- rock-salt HfC (space group #225): OFR2 density of states within about 0.2 eV of the Fermi energy 0.134 states/eV per atom, directionally averaged bare plasma frequency 3.575 eV, (ρλ)_avg over directions 27.53 10⁻¹⁶ Ω m²
- SnTeHBr (space group R3m): r2SCAN+D3(BJ) density of states within about 0.2 eV of the Fermi energy 0.317 states/eV per atom, mean magnitude of the group velocity on the Fermi surface 7.591 10⁵ m/s
- monoclinic silver antimonide AgSb (space group #11): HISS density of states within about 0.2 eV of the Fermi energy 0.323 states/eV per atom, mean magnitude of the group velocity on the Fermi surface 10.54 10⁵ m/s
- trigonal lithium zirconium phosphide Li2ZrP2 (space group #164): DFT-PBEsol density of states within about 0.2 eV of the Fermi energy 0.110 states/eV per atom, isotropic shear modulus μ (Hill approximation) 49.79 GPa, Hill-averaged Young's modulus 120.7 GPa, elastic modulus C11 145.4 GPa, elastic modulus C12 39.93 GPa, elastic modulus C13 37.57 GPa
- Ca2Mg3Zn (space group R-3m): r2SCAN+D4 density of states within about 0.2 eV of the Fermi energy 0.606 states/eV per atom
- rhombohedral Bi2AsS (space group #166): optB88-vdW density of states within about 0.2 eV of the Fermi energy 0.560 states/eV per atom, mean magnitude of the group velocity on the Fermi surface 8.130 10⁵ m/s
- B19 TiPt: SG4 density of states within about 0.2 eV of the Fermi energy 0.980 states/eV per atom, mean magnitude of the group velocity on the Fermi surface 3.351 10⁵ m/s
- tetragonal LaMo2Si2C (space group #123): r2SCAN+SOC density of states within about 0.2 eV of the Fermi energy 0.444 states/eV per atom
- CoCuAl (space group I4mm), -1.2% uniaxial strain along [110]: BEEF-vdW density of states within about 0.2 eV of the Fermi energy 0.510 states/eV per atom, mean magnitude of the group velocity on the Fermi surface 3.818 10⁵ m/s, directionally averaged bare plasma frequency 4.419 eV, (ρλ)_avg over directions 11.63 10⁻¹⁶ Ω m², strain-induced change in total energy 0.999 meV atom⁻¹, σ (uniaxial, tension positive) -2.109 GPa
- tetragonal NbZr2CN2 (space group #107): rMS-RPBEl density of states within about 0.2 eV of the Fermi energy 0.312 states/eV per atom
- monoclinic molybdenum phosphide MoP2 (space group #12), on the lattice of NbP2: SCAN density of states within about 0.2 eV of the Fermi energy 0.336 states/eV per atom
- L12 PtPd3 (space group #221), -2% biaxial strain in the (001) plane: MS-B86bl density of states within about 0.2 eV of the Fermi energy 1.729 states/eV per atom, strain-induced change in total energy 7.484 meV atom⁻¹, mean in-plane stress σ∥ (positive = tensile) -4.335 GPa
- tetragonal HfMoSn intermetallic (space group #139), on the lattice of HfNbSn: DFT-PBEsol density of states within about 0.2 eV of the Fermi energy 0.697 states/eV per atom
- Ba2IrZnN (space group P4/mmm), +1% uniaxial strain along [110]: HISS density of states within about 0.2 eV of the Fermi energy 0.420 states/eV per atom, strain-induced change in total energy 0.225 meV atom⁻¹, σ (uniaxial, tension positive) 0.350 GPa
- hexagonal tantalum platinum silicide TaPtSi (space group #186): DFT (LDA) density of states within about 0.2 eV of the Fermi energy 0.591 states/eV per atom
- orthorhombic TaRuNiCu intermetallic (space group #47), -1.6% biaxial strain in the (001) plane: HISS density of states within about 0.2 eV of the Fermi energy 0.108 states/eV per atom, strain-induced change in total energy 10.19 meV atom⁻¹, mean in-plane stress σ∥ (positive = tensile) -8.060 GPa
- monoclinic CoNi3Al2 intermetallic (space group #10): DFT-HSE06 density of states within about 0.2 eV of the Fermi energy 0.268 states/eV per atom, spin polarisation in the vicinity of the Fermi level -5.03 %, maximum site-projected spin moment 2.220 μ_B
- In2MnCuF6 (space group Fm-3m): rev-vdW-DF2 density of states within about 0.2 eV of the Fermi energy 0.198 states/eV per atom, spin polarisation in the vicinity of the Fermi level 100 %, maximum site-projected spin moment 4.146 μ_B
- TiCoSi (space group P-62m), +1.2% uniaxial strain along [11-20]: rev-vdW-DF2 density of states within about 0.2 eV of the Fermi energy 0.736 states/eV per atom
- orthorhombic ordered YHf0.5Ti1.5Ir2 (space group #21), -0.8% uniaxial strain along [100]: DFT-PBEsol density of states within about 0.2 eV of the Fermi energy 0.969 states/eV per atom, strain-induced change in total energy 0.565 meV atom⁻¹, σ (uniaxial, tension positive) -1.071 GPa
- tetragonal LaIrGa3 intermetallic (space group #107): LDA (VWN) density of states within about 0.2 eV of the Fermi energy 0.590 states/eV per atom
- orthorhombic calcium palladium silicide Ca2PdSi (space group #38): OFR2 density of states within about 0.2 eV of the Fermi energy 0.593 states/eV per atom, mean magnitude of the group velocity on the Fermi surface 4.144 10⁵ m/s
- orthorhombic TiTaCu2 intermetallic (space group #47), on the lattice of TiTaAl2: LDA (VWN) density of states within about 0.2 eV of the Fermi energy 1.091 states/eV per atom, mean magnitude of the group velocity on the Fermi surface 3.670 10⁵ m/s
- LuAl (space group Pm-3m), -1.6% uniaxial strain along [001]: SCAN+rVV10 density of states within about 0.2 eV of the Fermi energy 0.354 states/eV per atom, mean magnitude of the group velocity on the Fermi surface 6.736 10⁵ m/s, strain-induced change in total energy 1.181 meV atom⁻¹, σ (uniaxial, tension positive) -0.663 GPa